DFT results

| compound | case | theory | remark | ω_harm [cm⁻¹] |
|---|---|---|---|---|
| hydroxylated α-cristobalite SiO2(101) (single silanols, 4.9 OH/nm²) | gain peak (mostly the O-H stretch of weakly hydrogen-bonded OH bonded to Si) in the infrared difference spectrum (after less before, reacting groups only, field normal to the surface, 20 cm-1 line width) of the step O-MoCl4* + H2S → O-MoCl3(SH)* + HCl (earlier: MoCl5 binds at O-H and loses Cl as HCl), 1.6 nm² supercell | r2SCAN+rVV10 | such values missed their lab check in r2SCAN+rVV10; the product may have lower forms | 3681 |